DFT results

DFT (LDA) predicts that SrRu2PbO6 (P4/mmm) (at 2 GPa) has an electronic density of states near the Fermi level (within about 0.2 eV) of 0.936 states/eV per atom.